| compound | space group | system | method | remark | result |
|---|---|---|---|---|---|
| Sb4S3Se3 | - | sheet | PBE | - | lattice parameter a 3.935 Å; unit-cell parameter b 9.568 Å; mean nearest-neighbor separation 2.588 Å; vertical distance between the top and bottom atoms 6.681 Å; minimum first-shell distance around Sb 2.497 Å |
| KLaZr2O6 | Amm2 | - | PBE | doubtful | effective mass of electrons 0.83 m0 |